When the reaction of HF with SiH(SiH3)2–GeH3 (model compound for SiGe) that cleaves the Si–Ge linkage in aqueous solution (3 additional explicit water molecules, 1 M etchant, associative mechanism) is calculated with LC-ωPBE-D3(BJ)/SMD//B3LYP-D4 (remark: this method missed its lab check; ωB97M-V's barriers for Ge and SiGe are far above those from measured etch rates), the Gibbs energy barrier at 25 °C (largest rise from the reactants or any minimum reached first) is 126.0 kJ/mol and the log10 of the Eyring rate per bond in s⁻¹ (25 °C, 1 mol/L of etchant) is -9.3.
We ran ωB97M-V/SMD//B3LYP-D4 on the aqueous cleavage of the Ge-Ge bond of Ge(GeH3)(OH)2-GeH3 (a cluster model of germanium) by two HF (associative reaction path, 1 M etchant as a preformed complex, 3 added explicit waters) (remark: this method missed its lab check; a lower path may exist; ωB97M-V's barriers for Ge and SiGe are far above those from measured etch rates) and found that its Gibbs energy barrier at 25 °C (largest rise from the reactants or any minimum reached first) is 144.6 kJ/mol and its log10 of the Eyring rate per bond in s⁻¹ (25 °C, 1 mol/L of preassociated etchant) is -12.5.
We ran PBE0-D3(BJ)/SMD//B3LYP-D4 on aqueous-phase Ge–H bond cleavage by H2O in a Ge(GeH3)2(OH)–H cluster representing germanium (3 additional explicit water molecules, pure water, direct pathway without an adduct) (remark: this method missed its lab check; ωB97M-V's barriers for Ge and SiGe are far above those from measured etch rates) and found that its Gibbs energy barrier at 25 °C (largest rise from the reactants or any minimum reached first) is 147.9 kJ/mol and its log10 of the Eyring rate per bond in s⁻¹ (25 °C, in pure water) is -13.1.
We ran PBE0-D3(BJ)/SMD//B3LYP-D4 on the aqueous cleavage of the B-N bond of B(OH)2-NHB(NH2)2 (a cluster model of boron nitride) by F⁻ (plus 3 explicit H2O, etchant conc. 1 M, proceeding associatively on a path other than the lowest found) (remark: this method missed its lab check) and found that its Gibbs energy barrier at 25 °C (largest rise from the reactants or any minimum reached first) is 79.3 kJ/mol.
When H3PO4-promoted Si–N hydrolysis of the silicon nitride model cluster Si(NHSiH3)2(OH)-NHSiH3 in water (plus 3 explicit H2O, etchant conc. 1 M, proceeding associatively on a path other than the lowest found) is calculated with PBE0-D3(BJ)/SMD//B3LYP-D4 (remark: this method missed its lab check; ωB97M-V's Si-N barriers are far below those from measured etch rates), the Gibbs energy barrier at 25 °C (largest rise from the reactants or any minimum reached first) is 64.2 kJ/mol.
When the wet chemical oxidation of the Si-Ge bond in SiGe (cluster model SiH(GeH3)(SiH3)-GeH3) by HO2⁻ in water (3 extra explicit H2O, [etchant] = 1 M, multistep oxidation pathway) is calculated with r2SCAN-D4/SMD//B3LYP-D4 (remark: this method missed its lab check; ωB97M-V's barriers for Ge and SiGe are far above those from measured etch rates), the Gibbs energy barrier at 25 °C (largest rise from the reactants or any minimum reached first) is 36.6 kJ/mol and the log10 of the Eyring rate per bond in s⁻¹ (25 °C, 1 mol/L of etchant) is 6.4.
When the aqueous cleavage of the Zr-N bond of Zr(OH)3-NHZr(OH)3 (a cluster model of the oxidised surface of a nitride of Zr) by HCl (3 further explicit waters, etchant at 1 mol/L, its parts already together, a path on which the metal first binds the new group) is calculated with PBE0-D3(BJ)/SMD//B3LYP-D4 (remark: this method missed its lab check; rough, as its top isn't a saddle; the metal has fewer neighbors than in many solids, so may react far more easily than its film; the metal may hold too few waters; ωB97M-V's barriers on metals are below measured ones; forms with a further bridge, which can be much lower, were left out), the Gibbs energy barrier at 25 °C (largest rise from the reactants or any minimum reached first) is 52.5 kJ/mol and the log10 of the Eyring rate per bond in s⁻¹ (25 °C, 1 mol/L of preassociated etchant) is 3.6.
We ran PBE0-D3(BJ)/SMD//B3LYP-D4 on the splitting of the Si–N linkage of Si(OSiH3)(NH2)2-NHSiH3 (a molecular model of silicon oxynitride) by a molecule of HF in aqueous media (plus 3 explicit H2O, etchant conc. 1 M, proceeding associatively on a path other than the lowest found) (remark: this method missed its lab check; ωB97M-V's Si-N barriers are far below those from measured etch rates) and found that its Gibbs energy barrier at 25 °C (largest rise from the reactants or any minimum reached first) is 71.3 kJ/mol.
When the cleavage of the Si–Si bond in the Si cluster model Si(SiH3)F2-SiH3 by aqueous HF2⁻ (plus 3 explicit H2O, etchant conc. 1 M, proceeding associatively on a path other than the lowest found) is calculated with ωB97M-V/C-PCM//B3LYP-D4 (remark: this method missed its lab check; the vibrations don't confirm a saddle), the Gibbs energy barrier at 25 °C (largest rise from the reactants or any minimum reached first) is 65.4 kJ/mol.
We ran PBE0-D3(BJ)/SMD//B3LYP-D4 on the cleavage of the Ge–Si bond by aqueous F⁻ in the GeH(SiH3)2-SiH3 cluster model of SiGe (extra explicit H2O: 3, etchant: 1 mol/L, pathway: direct, no adduct) (remark: this method missed its lab check; ωB97M-V's barriers for Ge and SiGe are far above those from measured etch rates) and found that its Gibbs energy barrier at 25 °C (largest rise from the reactants or any minimum reached first) is 181.0 kJ/mol and its log10 of the Eyring rate per bond in s⁻¹ (25 °C, 1 mol/L of etchant) is -18.9.
When the aqueous cleavage of the Hf-O bond of HfF3-OSi(OH)3 (a cluster model of a silicate of Hf) by acid hydrolysis with H3O⁺ (3 more waters included explicitly, 1 mol dm⁻³ etchant, proceeds by hydrolysis) is calculated with PBE0-D3(BJ)/SMD//B3LYP-D4 (remark: this method missed its lab check; the metal has fewer neighbors than in many solids, so may react far more easily than its film; the metal may hold too few waters; ωB97M-V's barriers on metals are below measured ones; forms with a further bridge, which can be much lower, were left out), the Gibbs energy barrier at 25 °C (largest rise from the reactants or any minimum reached first) is 36.2 kJ/mol and the log10 of the Eyring rate per bond in s⁻¹ (25 °C, 1 mol/L of etchant) is 6.5.
When the aqueous oxidation of the Si-B bond of SiH2(OH)-BH3⁻ (a cluster model of boron-doped silicon) by HO2⁻ (microsolvated by 3 additional waters, 1 mol/L etchant, concerted oxidation) is calculated with ωB97M-V/C-PCM//B3LYP-D4 (remark: this method missed its lab check; continuum solvation is poor at so high a charge), the Gibbs energy barrier at 25 °C (largest rise from the reactants or any minimum reached first) is 87.2 kJ/mol and the log10 of the Eyring rate per bond in s⁻¹ (25 °C, 1 mol/L of etchant) is -2.5.
We ran LC-ωPBE-D3(BJ)/SMD//B3LYP-D4 on the cleavage of the Ge–Si bond by aqueous F⁻ in the GeH3-SiH3 cluster model of SiGe (3 additional explicit water molecules, 1 M etchant, direct pathway without an adduct, not the lowest path found) (remark: this method missed its lab check; ωB97M-V's barriers for Ge and SiGe are far above those from measured etch rates) and found that its Gibbs energy barrier at 25 °C (largest rise from the reactants or any minimum reached first) is 188.8 kJ/mol.
When the cleavage of the Si–Si bond in the Si cluster model SiH(SiH3)2-SiH3 by aqueous NH2O⁻ (plus 3 explicit H2O, etchant conc. 1 M, proceeding associatively on a path other than the lowest found) is calculated with ωB97M-V/SMD//B3LYP-D4 (remark: this method missed its lab check), the Gibbs energy barrier at 25 °C (largest rise from the reactants or any minimum reached first) is 76.6 kJ/mol.
When Si–O bond rupture in Si(OH)3-OH on reaction with HF in aqueous medium (2 additional explicit water molecules, 1 M etchant, associative mechanism) is calculated with r2SCAN-D4/SMD//B3LYP-D4 (remark: this method missed its lab check), the Gibbs energy barrier at 25 °C (largest rise from the reactants or any minimum reached first) is 56.1 kJ/mol and the log10 of the Eyring rate per bond in s⁻¹ (25 °C, 1 mol/L of etchant) is 3.0.
When Ge-Ge bond scission by HF(aq) in Ge(GeH3)(SiH3)(OH)-GeH3 (a molecular model of SiGe) (3 additional explicit water molecules, 1 M etchant, direct pathway without an adduct, not the lowest path found) is calculated with PBE0-D3(BJ)/SMD//B3LYP-D4 (remark: this method missed its lab check; rough, as a constrained structure stands in for a saddle; ωB97M-V's barriers for Ge and SiGe are far above those from measured etch rates), the Gibbs energy barrier at 25 °C (largest rise from the reactants or any minimum reached first) is 142.1 kJ/mol.